crystal; space group; functional; result
Mg6 Pd5 Pt1; Cmmm, No. 65; r²SCAN; "interband part of Im ε(ω) at a photon energy of 3 eV 7.3; interband part of Im ε(ω) at a photon energy of 5 eV 4.1"
Au5 Rb1; P6/mmm, No. 191; r²SCAN; "interband part of Im ε(ω) at a photon energy of 0.5 eV 73; interband part of Im ε(ω) at a photon energy of 0.75 eV 18; interband part of Im ε(ω) at a photon energy of 1 eV 8.6; interband part of Im ε(ω) at a photon energy of 1.25 eV 6.4; interband part of Im ε(ω) at a photon energy of 1.5 eV 7.2; interband part of Im ε(ω) at a photon energy of 2 eV 7.5"
C24H20AlCl4P; I-4, No. 82; r2SCAN+rVV10; "linear pressure coefficient of Eg -129 meV/GPa; calculated volumetric deformation potential of the energy gap 1.48 eV; calculated direct-gap volume deformation potential aV 0.43 eV; B 11.4 GPa"
SrYGa3; Cmcm; r²SCAN; "volume-normalised absorption cross-section of a small spherical particle in water over 400–700 nm 18 μm²/μm³; volume-normalised absorption cross-section of a small spherical particle in water over 700–1350 nm 6.0 μm²/μm³"